{"formula": "cubic RbSrLaMoO6", "sg": "F-43m", "xc": "HSE06@PBE", "computed bandgap [eV]": 3.65}